{"compound": "1T'-tantalum(IV) telluride", "space_group": "C2/m, No. 12", "method": "r2SCAN+rVV10", "formation energy [eV per atom]": -0.43}